A (100) slab of tetragonal Ca4Nd2Pb2CO (space group P4/mmm, No. 123) was studied in DFT (r2SCAN), where its surface formation energy equals 0.93 J/m².
Within an optimally tuned hybrid with spin-orbit coupling, monoclinic MgZnSi2P4 (space group P21, No. 4) is found to have a calculated band gap of 2.39 eV.
Within DFT (r2SCAN), orthorhombic hafnium tin oxide (Hf2SnO6) (space group Pbcn, No. 60) is found to have a volume of 12.2 Å³/atom.
Within DFT (r2SCAN), tetragonal thallium mercury tin sulfide (Tl2HgSnS4) (space group I-42m, No. 121) is found to have a bulk modulus B of 28 GPa.
Sb4Si3O12 (space group C2) was studied in DFT (r2SCAN), where its calculated smallest direct band-gap energy Eg,dir equals 4.15 eV and its calculated band gap in the presence of spin-orbit coupling equals 4.00 eV.
Within r2SCAN+U, LiAlCr4O8 (space group F-43m) is found to have a calculated smallest direct band-gap energy Eg,dir of 3.17 eV.
Within r2SCAN+rVV10, a (110) slab of tetragonal silver gold gallium telluride (AgAuGa2Te4) (space group I-4, No. 82) is found to have a surface formation energy of 0.36 J/m².
orthorhombic barium copper scandium oxide (Ba4Cu2Sc2O9) (space group Fmmm, No. 69) was studied in Boltzmann equation in r2SCAN+U (remark: without scattering by spins), where its ratio of maximum to minimum directional lattice thermal conductivity at room temperature from the Boltzmann transport equation with r2SCAN+U equals 1.21, its minimum over directions of the lattice thermal conductivity κl at room temperature from Boltzmann transport using r2SCAN with a Hubbard U correction equals 2.84 W/m-K and its isotropically averaged lattice contribution to the thermal conductivity at room temperature (DFT+U, r2SCAN functional) equals 3.20 W/m-K.
Within r2SCAN+U, tetragonal MoO(OH) (space group I4/m, No. 87) is found to have a ΔHf of -1.54 eV/atom.
orthorhombic sodium carbide (NaC4) (space group Immm, No. 71) was studied in DFT (r2SCAN), where its ΔHf equals 0.02 eV/atom.
orthorhombic magnesium nickel boride (MgNi3B2) (space group Cccm, No. 66) was studied in DFT (r2SCAN), where its net magnetization equals 0.00 Bohr magnetons per atom.
tetragonal barium oxide (Ba6O5) (space group P4/mmm, No. 123) (spin-orbit: if heavy) was studied in linear response in r2SCAN, where its λe-ph equals 0.43.
Rb2Na2Sn2Sb2BrCl (space group R3m) was studied in r2SCAN+rVV10, where its phonon thermal conductivity κph in the direction where it is highest, from the Boltzmann equation with r2SCAN at room temperature equals 0.97 W/m-K.
A (130) slab of monoclinic AgCu2AlGeS5 (space group Cc, No. 9) was studied in DFT (r2SCAN), where its surface formation energy equals 0.49 J/m².
Mg5Hf9N14 (space group C2/m) was studied in DFT (r2SCAN), where its bulk modulus B equals 227 GPa.
cubic gallium chloride (GaCl) (space group Fm-3m, No. 225) was studied in hybrid DFT (HSE06), where its valence-band Nv*K* at the HSE06 level equals 3.8, its HSE06 hole effective mass along the lightest direction equals 0.37 m_0 and its HSE06-calculated hole mass mh along the highest-mass direction equals 0.37 m_0.
A (201) slab of orthorhombic cesium telluride (Cs2Te) (space group Pnma, No. 62) was studied in r2SCAN+rVV10 (remark: perhaps lowered by a distortion), where its surface formation energy equals 0.29 J/m².
Within DFT (r2SCAN), trigonal Sc3BN (space group P3m1, No. 156) is found to have a volume of 15.6 Å³/atom.
Within DFT (r2SCAN), Pr3HfAs2F7 (space group P-3m1) is found to have a density of 7.05 g/cm³ and a ΔE vs. competing phases of 28 meV atom⁻¹.
Within Boltzmann equation in the hybrid HSE06, with B's mass set to 27, monoclinic Be2VBO6 (space group C2, No. 5) (temperature: 300, grain: 20, mass of: B, mass: 27.0) is found to have a HSE06 Boltzmann-transport mean phonon thermal conductivity at room temperature with mass substitution on one element of 21.72 W/m-K, a lattice thermal conductivity along the most conductive direction at room temperature from the Boltzmann transport equation (HSE06, atomic mass of one element changed) of 24.66 W/m-K, a lattice thermal conductivity along the least conductive direction at room temperature (BTE, HSE06, atomic mass of one element changed) of 17.51 W/m-K, a ratio of maximum to minimum directional lattice thermal conductivity at room temperature from the Boltzmann transport equation with HSE06 and a modified atomic mass for one element of 1.41, an average κL without isotope scattering at room temperature (HSE06 BTE, one element's mass modified) of 21.90 W/m-K and a HSE06-BTE average phonon linewidth normalized by frequency at room temperature with mass substitution on one element of 1.00 %.
Within hybrid DFT (HSE06), monoclinic CuCrP2S6 (space group P21/c, No. 14) is found to have a calculated band gap of 2.31 eV.
Within r2SCAN+rVV10, orthorhombic Zr3SeS5 (space group Pmn21, No. 31) (remark: without LO-TO splitting) is found to have an ω_max(Γ) of 404 1/cm.
Within DFT (r2SCAN), orthorhombic potassium tungsten nitride (K3WN3) (space group Cmcm, No. 63) is found to have a net magnetization of 0.00 Bohr magnetons per atom.
trigonal Y3AgCuAuTe6 (space group P3, No. 143) (temperature: 900, bands: hse06, carriers: holes, doping: 19) was studied in AMSET without the carriers' screening of phonons (r2SCAN's bands fitted to HSE06's, with spin-orbit coupling), where its AMSET-calculated hole mobility μh at 900 K equals 21 cm2/V·s, its μh (AMSET, 900 K, second-best axis) equals 20 cm2/V·s, its relative contribution of polar optical phonons to hole scattering in the pure crystal at 900 K equals 97 %, its 1/τ_POP (holes, pure crystal, 900 K) equals 176.4 per ps, its AMSET carrier mobility at a p-type doping level of 10¹⁹ cm⁻³ and T = 900 K equals 20 cm2/V·s and its AMSET electrical conductivity at 900 K for a hole concentration of 10¹⁹ cm⁻³ equals 32 S/cm.